DFT results

DFT-r2SCAN gives Lu1 O3 Y1 (P3m1) (-1% biaxial strain in the (0001) plane) a hole effective mass (harmonic mean over directions) of 0.959 m0, a strain energy of 2.757 meV atom⁻¹ and an average in-plane stress (tensile positive) of -3.218 GPa.

r2SCAN+D3(BJ) predicts that tellurium diiodide (P4$_{2}$/mnm) has a hole effective mass (harmonic mean over directions) of 0.851 m0.

optB88-vdW gives Mg1 O6 Zn5 (P31m) (-1.5% biaxial strain in the (0001) plane) a hole effective mass (harmonic mean over directions) of 0.580 m0.

DFT-PBE predicts that YLiOSe (P3m1) has a hole effective mass (harmonic mean over directions) of 0.605 m0, a Voigt–Reuss–Hill shear modulus of 18.78 GPa, an E$_{VRH}$ of 51.94 GPa, an elastic stiffness constant C$_{11}$ of 114.1 GPa and an elastic stiffness constant C$_{12}$ of 77.68 GPa.

GLLB-SC gives As1 Ba1 I1 Sr1 (R3m) (remark: doubtful) a hole effective mass (harmonic mean over directions) of 0.903 m0.

LAK gives Cl1 Cs1 I2 Sn1 (Pmmm) (-1.5% uniaxial strain along [010], other dimensions held) a hole effective mass (harmonic mean over directions) of 0.390 m0.

LAK predicts that O9 Pb3 Sn2 Zr1 (Cmmm) (remark: doubtful) has a hole effective mass (harmonic mean over directions) of 1.787 m0.

DFT-PBE gives a 2D sheet of copper(I) bromide (remark: doubtful) a hole effective mass (harmonic mean over directions) of 1.556 m0.